WC run on VTi3O8 (space group Immm), +1% uniaxial strain along [010] finished: magnetization M = 0.08 Bohr magnetons per atom
r²SCAN run on Tl3V5O14 (space group P31m) finished: magnetization M = 0.00 Bohr magnetons per atom
GGA-PBEsol run on PVO4 (space group Cmmm), -2.4% biaxial strain in the (001) plane finished: magnetization M = 0.00 Bohr magnetons per atom
revPBE run on Hf2WTiO8 (space group Pm), -1.6% biaxial strain in the (001) plane finished: magnetization M = 0.07 Bohr magnetons per atom
r²SCAN run on MoRu (space group Pm-3m) (remark: doubtful) finished: magnetization M = 0.61 Bohr magnetons per atom
PBE+U run on MnTi3O4F6 (space group Fm-3m) finished: magnetization M = 0.00 Bohr magnetons per atom
PBE+U run on VNa2Ge3O9 (space group P63/m) finished: magnetization M = 0.00 Bohr magnetons per atom
LDA (VWN) run on AlAg2Co (space group P3m1), at 10 GPa (remark: doubtful) finished: magnetization M = 0.16 Bohr magnetons per atom
GGA-PBEsol run on MnNbP2 (space group P-3m1) finished: magnetization M = 0.49 Bohr magnetons per atom
r²SCAN run on BiTiLa2O6 (space group R3) finished: magnetization M = 0.10 Bohr magnetons per atom
GGA-PBEsol run on Fe7Co (space group Immm), +0.5% biaxial strain in the (001) plane finished: magnetization M = 2.21 Bohr magnetons per atom
r²SCAN run on MgMnOTe (space group Pm) finished: magnetization M = 0.05 Bohr magnetons per atom
PBE+U run on ZnMnK2F6 (space group P4/mmm) finished: magnetization M = 0.00 Bohr magnetons per atom
r²SCAN run on V3MnP4O16 (space group Pm) finished: magnetization M = 0.42 Bohr magnetons per atom
LDA run on Ni5Th (space group P6/mmm), +1.5% biaxial strain in the (0001) plane finished: magnetization M = 0.07 Bohr magnetons per atom
GGA-PBEsol run on Ni3Pt3CoMn (space group P-4m2), -2.25% biaxial strain in the (001) plane finished: magnetization M = 0.00 Bohr magnetons per atom
GGA-PBEsol run on GaTlCo4Re2 (space group R-3m) (remark: not the ground state) finished: magnetization M = 0.43 Bohr magnetons per atom
GGA-PBE run on YMnS3 (space group P63/mmc) finished: magnetization M = 0.80 Bohr magnetons per atom
r²SCAN run on Fe3Zr2Ge (space group P63/mmc), -3.6% biaxial strain in the (0001) plane finished: magnetization M = 0.71 Bohr magnetons per atom
GGA-PBEsol run on PdNi2 (space group Immm), spins alternating (010) planes finished: magnetization M = 0.00 Bohr magnetons per atom
GGA-PBE run on Zr3Ni2Si3 (space group Cmcm) finished: magnetization M = 0.00 Bohr magnetons per atom
GGA-PBE run on Al2NiCo (space group Pmmm) finished: magnetization M = 0.14 Bohr magnetons per atom
LDA run on Fe4InAgO8 (space group F-43m) (remark: not the ground state; doubtful) finished: magnetization M = 1.14 Bohr magnetons per atom
LDA run on V4Co7Ge6 (space group Im-3m) finished: magnetization M = 0.29 Bohr magnetons per atom
GGA-PBEsol run on V2FeCuO7 (space group C2), +2.4% biaxial strain in the (010) plane, other dimensions held finished: magnetization M = 0.45 Bohr magnetons per atom
LAK run on VMn2BiO7 (space group Cm), -1% biaxial strain in the (001) plane finished: magnetization M = 0.73 Bohr magnetons per atom
GGA-PBE run on CuNi (space group P4/nmm) finished: magnetization M = 0.18 Bohr magnetons per atom
WC run on Fe2PdPt (space group Pmmm) finished: magnetization M = 1.65 Bohr magnetons per atom
LDA run on FeLa2P2Se (space group P-6m2) finished: magnetization M = 0.67 Bohr magnetons per atom
rev-vdW-DF2 run on ferric bromide (space group R-3) (remark: not the ground state) finished: magnetization M = 1.23 Bohr magnetons per atom
GGA-PBE run on AlFe3B (space group Pm-3m) finished: magnetization M = 0.82 Bohr magnetons per atom
r²SCAN run on VLiNa2O3 (space group Pnnm) finished: magnetization M = 0.00 Bohr magnetons per atom